DFT results

Q: What does r2SCAN+rVV10 give for (Zn, Ta) co-doped CaTiO3 perovskite (1 Zn and 2 Ta on Ti sites per 8 f.u.) (most stable configuration found, fully relaxed cell, P1 symmetry) (remark: not checked against measurements)?
A: The average bond length at the Ta sites is 1.975 Å, the shortest bond distance involving tantalum is 1.929 Å, the effective coordination number (ECN) of tantalum is 5.9, the largest tantalum shift from the ideal position is 0.01 Å and the largest oxygen shift from the ideal position is 0.55 Å.